Computed values

Q: What does rev-vdW-DF2 give for Ga-doped Ta(110) (one substitutional dopant, site 2.2 Å below the surface)?
A: The perpendicular height of gallium measured from the outermost atoms of the clean surface is -2.36 angstrom, the Ga displacement from the ideal lattice site is 0.12 angstrom, the d_min(Ga–Ta) is 2.81 angstrom, the Bader charge on Ga is -0.56 e and the largest atomic displacement in the host lattice is 0.06 angstrom.

Q: What does rev-vdW-DF2 give for Ga in place of one W atom 3.1 Å below the W(100) surface?
A: The perpendicular height of gallium measured from the outermost atoms of the clean surface is -3.11 angstrom, the Ga displacement from the ideal lattice site is 0.04 angstrom, the d_min(Ga–W) is 2.72 angstrom, the Bader charge on Ga is 0.01 e and the largest atomic displacement in the host lattice is 0.08 angstrom.

Q: What does rev-vdW-DF2 give for Ga-doped Pd(111) (one substitutional dopant, site 4.5 Å below the surface)?
A: The perpendicular height of gallium measured from the outermost atoms of the clean surface is -4.51 angstrom, the Ga displacement from the ideal lattice site is 0.00 angstrom, the d_min(Ga–Pd) is 2.72 angstrom, the Bader charge on Ga is 0.71 e and the largest atomic displacement in the host lattice is 0.04 angstrom.

Task: estimate the rev-vdW-DF2 result for substitutional Ga at the Sc site 2.6 Å below the Al/Sc-terminated Al3Sc(111) surface.
Answer: perpendicular height of gallium measured from the outermost atoms of the clean surface -2.35 angstrom, Ga displacement from the ideal lattice site 0.23 angstrom, d_min(Ga–Al) 2.85 angstrom, Bader charge on Ga -0.48 e and largest atomic displacement in the host lattice 0.06 angstrom

Q: What does rev-vdW-DF2 give for one gallium atom incorporated on the tantalum sublattice of Al3Ta at 1.3 Å below the aluminum-terminated (110) face (optimized geometry has Ga off its nominal site)?
A: The perpendicular height of gallium measured from the outermost atoms of the clean surface is -0.35 angstrom, the Ga displacement from the ideal lattice site is 0.91 angstrom, the d_min(Ga–Al) is 2.71 angstrom, the Bader charge on Ga is -0.73 e and the largest atomic displacement in the host lattice is 0.23 angstrom.

Task: estimate the rev-vdW-DF2 result for Ga in place of one Al atom 2.4 Å below the Al(111) surface.
Answer: perpendicular height of gallium measured from the outermost atoms of the clean surface -2.39 angstrom, Ga displacement from the ideal lattice site 0.01 angstrom, d_min(Ga–Al) 2.85 angstrom, Bader charge on Ga -0.69 e and largest atomic displacement in the host lattice 0.03 angstrom

Q: What does rev-vdW-DF2 give for Ga in place of one Ir atom 4.6 Å below the stepped Ir(211) surface?
A: The perpendicular height of gallium measured from the outermost atoms of the clean surface is -4.60 angstrom, the Ga displacement from the ideal lattice site is 0.01 angstrom, the d_min(Ga–Ir) is 2.71 angstrom, the Bader charge on Ga is 0.81 e and the largest atomic displacement in the host lattice is 0.03 angstrom.

Task: estimate the rev-vdW-DF2 result for substitutional Ga at the Rh site 2.3 Å below the Al/Rh-terminated RhAl(110) surface.
Answer: perpendicular height of gallium measured from the outermost atoms of the clean surface -1.91 angstrom, Ga displacement from the ideal lattice site 0.34 angstrom, d_min(Ga–Rh) 2.64 angstrom, d_min(Ga–Al) 2.67 angstrom, Bader charge on Ga -0.21 e and largest atomic displacement in the host lattice 0.37 angstrom

Task: estimate the rev-vdW-DF2 result for Ga-doped Ru(0001) (one substitutional dopant, site 4.2 Å below the surface).
Answer: perpendicular height of gallium measured from the outermost atoms of the clean surface -4.21 angstrom, Ga displacement from the ideal lattice site 0.02 angstrom, d_min(Ga–Ru) 2.67 angstrom, Bader charge on Ga 0.38 e and largest atomic displacement in the host lattice 0.04 angstrom

Task: estimate the rev-vdW-DF2 result for substitutional Ga at the Co site 0.1 Å below the Co/Si-terminated CoSi(100) surface.
Answer: perpendicular height of gallium measured from the outermost atoms of the clean surface 0.61 angstrom, Ga displacement from the ideal lattice site 0.69 angstrom, d_min(Ga–Si) 2.51 angstrom, d_min(Ga–Co) 2.77 angstrom, Bader charge on Ga 0.17 e and largest atomic displacement in the host lattice 0.17 angstrom

Task: estimate the rev-vdW-DF2 result for substitutional Ga at the Ni site 1.7 Å below the Ni/Si-terminated NiSi(111) surface (axis convention b < a < c) (remark: metastable, as the impurity lies lower away from the site).
Answer: perpendicular height of gallium measured from the outermost atoms of the clean surface -1.45 angstrom, Ga displacement from the ideal lattice site 0.31 angstrom, d_min(Ga–Si) 2.44 angstrom, d_min(Ga–Ni) 2.51 angstrom, Bader charge on Ga 0.14 e and largest atomic displacement in the host lattice 0.51 angstrom

Q: What does rev-vdW-DF2 give for one Ga dopant at a first-layer Cu lattice site of the Cu(111) slab?
A: The perpendicular height of gallium measured from the outermost atoms of the clean surface is 0.26 angstrom, the Ga displacement from the ideal lattice site is 0.26 angstrom, the d_min(Ga–Cu) is 2.57 angstrom, the Bader charge on Ga is 0.21 e and the largest atomic displacement in the host lattice is 0.02 angstrom.

Q: What does rev-vdW-DF2 give for Ga-doped Mo(111) (one substitutional dopant, site 5.2 Å below the surface)?
A: The perpendicular height of gallium measured from the outermost atoms of the clean surface is -5.14 angstrom, the Ga displacement from the ideal lattice site is 0.06 angstrom, the d_min(Ga–Mo) is 2.70 angstrom, the Bader charge on Ga is -0.20 e and the largest atomic displacement in the host lattice is 0.04 angstrom.

Q: What does rev-vdW-DF2 give for substitutional Ga at the Co site 2.1 Å below the Al/Co-terminated CoAl(110) surface (remark: run without spin, though it may be magnetic; metastable, as a structure with a displaced host atom lies lower)?
A: The perpendicular height of gallium measured from the outermost atoms of the clean surface is -1.82 angstrom, the Ga displacement from the ideal lattice site is 0.32 angstrom, the d_min(Ga–Co) is 2.52 angstrom, the d_min(Ga–Al) is 2.56 angstrom, the Bader charge on Ga is -0.63 e and the largest atomic displacement in the host lattice is 0.39 angstrom.

Q: What does rev-vdW-DF2 give for substitutional Ga at the Ru site 2.2 Å below the Ru/Si-terminated (110) surface of CsCl-type RuSi?
A: The perpendicular height of gallium measured from the outermost atoms of the clean surface is -2.03 angstrom, the Ga displacement from the ideal lattice site is 0.18 angstrom, the d_min(Ga–Ru) is 2.59 angstrom, the d_min(Ga–Si) is 2.62 angstrom, the Bader charge on Ga is 0.38 e and the largest atomic displacement in the host lattice is 0.41 angstrom.

Task: estimate the rev-vdW-DF2 result for Ga substituting for one Ti atom at a depth of 1.3 Å in Al-terminated γ-TiAl(110) (hkl relative to the axes of the 4-atom unit cell).
Answer: perpendicular height of gallium measured from the outermost atoms of the clean surface -0.90 angstrom, Ga displacement from the ideal lattice site 0.41 angstrom, d_min(Ga–Al) 2.70 angstrom, d_min(Ga–Ti) 2.75 angstrom, Bader charge on Ga -0.95 e and largest atomic displacement in the host lattice 0.14 angstrom

Task: estimate the rev-vdW-DF2 result for Ga in place of one Pt atom 2.3 Å below the Pt(111) surface.
Answer: perpendicular height of gallium measured from the outermost atoms of the clean surface -2.20 angstrom, Ga displacement from the ideal lattice site 0.10 angstrom, d_min(Ga–Pt) 2.70 angstrom, Bader charge on Ga 0.97 e and largest atomic displacement in the host lattice 0.07 angstrom

Task: estimate the rev-vdW-DF2 result for one gallium atom incorporated on the niobium sublattice of NbSi2 at 0.7 Å below the silicon-terminated (10-12) face.
Answer: perpendicular height of gallium measured from the outermost atoms of the clean surface -0.30 angstrom, Ga displacement from the ideal lattice site 0.71 angstrom, d_min(Ga–Si) 2.73 angstrom, d_min(Ga–Nb) 2.87 angstrom, Bader charge on Ga 0.23 e and largest atomic displacement in the host lattice 1.11 angstrom